DFT results

Task: estimate the r2SCAN with spin–orbit coupling result for C12H12GdNaO12 (C2221).
Answer: spin magnetisation 0.21 T

Q: What does r²SCAN give for FeHf2Zr (Cmcm)?
A: The field gradient Vzz (Hf) is -5.69 ×10²¹ V/m², the field gradient's asymmetry (Hf) is 0.38, the quadrupole coupling size (Hf) is 464 MHz, the highest NQR line (Hf) is 97.8 MHz, the field gradient Vzz (Zr) is 6.84 ×10²¹ V/m² and the field gradient's asymmetry (Zr) is 0.52.

Q: What does r²SCAN give for Y6ZnGe2S14 (P3)?
A: The electron mass (in the ab plane) is 1.3 m_e and the electron mass (along c) is 0.44 m_e.

Task: estimate the r²SCAN result for MgPt6W (Fm-3m).
Answer: volume 15.1 Å³/atom